DFT results

Task: estimate the PBEsol result for Na<sub>2</sub>ZnBr<sub>2</sub>I<sub>2</sub> in P1, #1.
Answer: lowest optical phonon at the zone centre (negative if imaginary) 28.72 cm⁻¹, mean electronic relative permittivity 3.092 and long-wavelength refractive index (mean over directions) 1.758

Task: estimate the r2SCAN result for Ti3SiB in Cmcm.
Answer: longest distance from B to its first shell of neighbours 2.208 Å